{"formula": "trigonal Mg3Ni9C2P", "sg": "P-3m1", "xc": "r²SCAN", "mean Bader basin volume V_Bader of Mg [Å³]": 5.7, "mean Bader basin volume V_Bader of Ni [Å³]": 14.2, "mean Bader basin volume V_Bader of C [Å³]": 8.1, "mean Bader basin volume V_Bader of P [Å³]": 16.2}
{"formula": "monoclinic Cs4PdP2Se8", "sg": "P21/c", "xc": "r2SCAN+rVV10", "mean Bader basin volume V_Bader of Cs [Å³]": 38.3, "mean Bader basin volume V_Bader of Pd [Å³]": 20.4, "mean Bader basin volume V_Bader of P [Å³]": 14.9, "mean Bader basin volume V_Bader of Se [Å³]": 36.8}
{"formula": "monoclinic C8H16I4O4U", "sg": "P21/c", "xc": "r2SCAN+rVV10", "mean Bader basin volume V_Bader of U [Å³]": 20.5, "mean Bader basin volume V_Bader of H [Å³]": 6.7, "mean Bader basin volume V_Bader of C [Å³]": 7.6, "mean Bader basin volume V_Bader of O [Å³]": 12.7, "mean Bader basin volume V_Bader of I [Å³]": 52.9}
{"formula": "monoclinic Cs4GeSiS6", "sg": "Cm", "xc": "r2SCAN+rVV10", "mean Bader basin volume V_Bader of Cs [Å³]": 38.8, "mean Bader basin volume V_Bader of Ge [Å³]": 13.3, "mean Bader basin volume V_Bader of Si [Å³]": 6.1, "mean Bader basin volume V_Bader of S [Å³]": 36.4}
{"formula": "tetragonal Sr5Si2Bi", "sg": "I4/mcm", "xc": "r²SCAN", "mean Bader basin volume V_Bader of Sr [Å³]": 23.4, "mean Bader basin volume V_Bader of Si [Å³]": 42.4, "mean Bader basin volume V_Bader of Bi [Å³]": 62.4}
{"formula": "orthorhombic Hf3Ru4Ge", "sg": "Pmmm", "xc": "r²SCAN", "mean Bader basin volume V_Bader of Hf [Å³]": 12.3, "mean Bader basin volume V_Bader of Ru [Å³]": 19.1, "mean Bader basin volume V_Bader of Ge [Å³]": 14.6}
{"formula": "K2CuNbSe4", "sg": "Fddd", "xc": "r2SCAN+rVV10", "mean Bader basin volume V_Bader of K [Å³]": 22.6, "mean Bader basin volume V_Bader of Cu [Å³]": 15.0, "mean Bader basin volume V_Bader of Nb [Å³]": 15.3, "mean Bader basin volume V_Bader of Se [Å³]": 38.0}
{"formula": "tetragonal TiNb2V", "sg": "P4/mmm", "xc": "r²SCAN", "mean Bader basin volume V_Bader of Ti [Å³]": 12.6, "mean Bader basin volume V_Bader of Nb [Å³]": 20.5, "mean Bader basin volume V_Bader of V [Å³]": 14.0}
{"formula": "orthorhombic Y3Ni3Al", "sg": "Cmcm", "xc": "r²SCAN", "mean Bader basin volume V_Bader of Y [Å³]": 16.8, "mean Bader basin volume V_Bader of Ni [Å³]": 22.7, "mean Bader basin volume V_Bader of Al [Å³]": 15.6}
{"formula": "orthorhombic CaPd", "sg": "Cmcm", "xc": "r²SCAN", "mean Bader basin volume V_Bader of Ca [Å³]": 14.6, "mean Bader basin volume V_Bader of Pd [Å³]": 31.8}
{"formula": "hexagonal Ti2TaB6", "sg": "P6/mmm", "xc": "r²SCAN", "mean Bader basin volume V_Bader of Ti [Å³]": 8.3, "mean Bader basin volume V_Bader of Ta [Å³]": 11.4, "mean Bader basin volume V_Bader of B [Å³]": 8.4}
{"formula": "Ce2PmSm3N6", "sg": "C2/m", "xc": "r²SCAN", "mean Bader basin volume V_Bader of Ce [Å³]": 17.6, "mean Bader basin volume V_Bader of Pm [Å³]": 17.0, "mean Bader basin volume V_Bader of Sm [Å³]": 16.6, "mean Bader basin volume V_Bader of N [Å³]": 15.5}
{"formula": "tetragonal LaCo2P2", "sg": "P4/nmm", "xc": "r²SCAN", "mean Bader basin volume V_Bader of La [Å³]": 18.7, "mean Bader basin volume V_Bader of Co [Å³]": 11.9, "mean Bader basin volume V_Bader of P [Å³]": 16.4}
{"formula": "V4Au2CN", "sg": "P-3m1", "xc": "r²SCAN", "mean Bader basin volume V_Bader of V [Å³]": 9.2, "mean Bader basin volume V_Bader of Au [Å³]": 20.8, "mean Bader basin volume V_Bader of C [Å³]": 10.6, "mean Bader basin volume V_Bader of N [Å³]": 9.8}
{"formula": "Ti2Cr3Mn", "sg": "R-3m", "xc": "r²SCAN", "mean Bader basin volume V_Bader of Ti [Å³]": 10.4, "mean Bader basin volume V_Bader of Cr [Å³]": 14.3, "mean Bader basin volume V_Bader of Mn [Å³]": 15.2}
{"formula": "Ti5TaIr2", "sg": "P-4m2", "xc": "r²SCAN", "mean Bader basin volume V_Bader of Ti [Å³]": 11.1, "mean Bader basin volume V_Bader of Ta [Å³]": 17.2, "mean Bader basin volume V_Bader of Ir [Å³]": 26.9}
{"formula": "orthorhombic Mg5NiAg2", "sg": "Pbam", "xc": "r²SCAN", "mean Bader basin volume V_Bader of Mg [Å³]": 7.0, "mean Bader basin volume V_Bader of Ni [Å³]": 34.3, "mean Bader basin volume V_Bader of Ag [Å³]": 36.7}
{"formula": "monoclinic LiTlBe2Cl6", "sg": "C2/c", "xc": "r2SCAN+rVV10", "mean Bader basin volume V_Bader of Li [Å³]": 3.9, "mean Bader basin volume V_Bader of Tl [Å³]": 32.1, "mean Bader basin volume V_Bader of Be [Å³]": 1.8, "mean Bader basin volume V_Bader of Cl [Å³]": 31.8}
{"formula": "triclinic CrTi(PO4)2", "sg": "P1", "xc": "r2SCAN+U", "mean Bader basin volume V_Bader of Cr [Å³]": 10.5, "mean Bader basin volume V_Bader of Ti [Å³]": 7.2, "mean Bader basin volume V_Bader of P [Å³]": 2.8, "mean Bader basin volume V_Bader of O [Å³]": 15.3}
{"formula": "monoclinic Tl3LaSm2Te6", "sg": "C2/m", "xc": "r2SCAN+rVV10", "mean Bader basin volume V_Bader of Tl [Å³]": 32.3, "mean Bader basin volume V_Bader of La [Å³]": 23.6, "mean Bader basin volume V_Bader of Sm [Å³]": 20.3, "mean Bader basin volume V_Bader of Te [Å³]": 44.8}
{"formula": "Li6O(PO4)Br", "sg": "F-43m", "xc": "r²SCAN", "mean Bader basin volume V_Bader of Li [Å³]": 3.2, "mean Bader basin volume V_Bader of P [Å³]": 2.7, "mean Bader basin volume V_Bader of O [Å³]": 16.9, "mean Bader basin volume V_Bader of Br [Å³]": 35.2}
{"formula": "orthorhombic CaLaAuSi3", "sg": "Fmmm", "xc": "r²SCAN", "mean Bader basin volume V_Bader of Ca [Å³]": 14.3, "mean Bader basin volume V_Bader of La [Å³]": 22.4, "mean Bader basin volume V_Bader of Au [Å³]": 28.2, "mean Bader basin volume V_Bader of Si [Å³]": 22.4}
{"formula": "Pb3(BO3)2", "sg": "C2/m", "xc": "r2SCAN+rVV10", "mean Bader basin volume V_Bader of Pb [Å³]": 22.9, "mean Bader basin volume V_Bader of B [Å³]": 1.7, "mean Bader basin volume V_Bader of O [Å³]": 15.1}
{"formula": "trigonal LiSrInF6", "sg": "P312", "xc": "r²SCAN", "mean Bader basin volume V_Bader of Li [Å³]": 3.0, "mean Bader basin volume V_Bader of Sr [Å³]": 17.7, "mean Bader basin volume V_Bader of In [Å³]": 11.1, "mean Bader basin volume V_Bader of F [Å³]": 16.4}